At the DFT (r2SCAN) level, hexagonal TaNi6Zn (space group P-6m2, #187) shows a resistivity at 300 K of 26.3 μΩ cm.

At the DFT-PBEsol level, RbCd4P2As (space group R-3m) shows an elastic constant C44 of 18.92 GPa, a Poisson's ratio (Hill average) of 0.276, a longitudinal speed of sound in a polycrystal of 3.619 km/s, a transverse speed of sound in a polycrystal of 2.012 km/s and an elastic Debye temperature of 227.6 K.

At the SevenNet-l3i5 (machine-learned potential) level, trigonal SnGeSi (space group P3m1, #156) (-2% biaxial strain in the (0001) plane) (remark: without LO-TO splitting) shows a highest zone-center phonon frequency of 404 cm⁻¹.

At the hybrid DFT (HSE06) level, rhombohedral Nb2Cr3Mo (space group R-3m, #166) (+1% biaxial strain in the (0001) plane) shows a lowest optical phonon at the zone centre (negative if imaginary) of 163.4 cm⁻¹.

At the OFR2 level, TiPdNiAl (space group F-43m) shows a formation energy of -0.66 eV per atom.

According to DFT-PBEsol, LiTiNO (space group P-6m2) (remark: doubtful) has a mean electron effective mass of 0.72 electron masses.

According to HSEsol+SOC, tetragonal AgPt (space group P4/nmm, #129) (2 + 2 superlattice) has a calculated band gap of 0.00 eV.

According to hybrid DFT (HSE06), cubic MgTiRuIr (space group F-43m, #216) (+2% biaxial strain in the (111) plane, other dimensions held) has a calculated band gap of 0.00 eV.

According to PBEsol+D3, CdMg3ZnS2Te3 (space group Cm) (-2.4% biaxial strain in the (001) plane) has a volume of 27.1 Å³ per atom.

At the DFT (r2SCAN) level, rhombohedral LaTlSe2 (space group R-3m, #166) shows a hole mass (harmonic mean over directions) of 0.361 m_e, a shear modulus (Hill average) of 20.47 GPa, a Young's modulus (Hill average) of 52.12 GPa, an elastic constant C11 of 70.00 GPa and an elastic constant C12 of 22.79 GPa.

According to MS0, cubic InZrCu4 (space group F-43m, #216) has a volume of 14.3 Å³ per atom.

According to revTPSS, tetragonal Cu3Al (space group I4/mmm, #139) has a formation energy of -0.19 eV per atom. Measurements on Cu3Al (phase not stated) find a formation enthalpy of -16.8 kcal/mol, or -0.182 eV/atom (298 K).

According to DFT (r2SCAN), cubic IrAsTe (space group P213, #198) has a volume of 19.9 Å³ per atom.

According to DFT (r2SCAN), Sn2Si (space group Imma) has a density of 4.992 g/cm³, a mean distance to the nearest neighbour of 2.563 Å, a lattice constant a of 4.326 Å, a lattice constant b of 13.15 Å, a lattice constant c of 6.210 Å and a mean distance from the Sn site to its 4 nearest neighbours of 2.754 Å.

According to HISS, LaAuAs (space group P63/mmc) has a volume of 23.7 Å³ per atom.

At the DFT (r2SCAN) level, monoclinic YPb2SbO6 (space group C2/m, #12) (+4.5% shear strain between [001] and [010]) shows an energy relative to the unstrained cell of 6.105 meV/atom and a shear stress of 3.052 GPa.

At the DFT-PBEsol level, rhombohedral ordered Sr1.5Ca0.5Rh3Mg (space group R3m, #160) shows a volume of 19.2 Å³ per atom.

At the DFT-PBEsol level, trigonal MgAg2Te2 (space group P-3m1, #164) shows a volume of 24.3 Å³ per atom.

According to PET-OMat-S (machine-learned potential), monoclinic RbKAuP (space group P21/m, #11) has a volume of 31.3 Å³ per atom.

At the DFT-PBEsol level, BaGaInS4 (space group P4/nbm) shows a bulk modulus of 33 GPa.

According to hybrid DFT (HSE06), rhombohedral BaPtSn2 (space group R-3m, #166) has a formation energy of -0.82 eV per atom.

At the DFT-PBEsol level, rhombohedral Pb4CdSTe4 (space group R3m, #160) shows a mean electron effective mass of 0.16 electron masses.

According to TASK, MgCdSi2P4 (space group I-4) (-1.2% biaxial strain in the (001) plane) has a calculated smallest direct gap of 2.373 eV.

According to hybrid DFT (HSE06), tetragonal Sr2Mn2OTe2F2 (space group I4/mmm, #139) (-1.5% uniaxial strain along [110], other dimensions held) has a calculated smallest direct gap of 2.704 eV, a largest spin moment on one atom of 4.244 μB, an energy relative to the unstrained cell of 1.825 meV/atom and a uniaxial stress, positive in tension of -1.948 GPa.